Computed values

[r2SCAN (on a learned potential's structures, which DFT didn't relax again where its forces were small, with any size correction from that potential's own relaxations)] Cs₂Zn₃S₄ (Ibam, No. 72), ion: Zn, by: vacancy, directions: 1: Zn migration energy E_m (vacancy mechanism) = 0.40 eV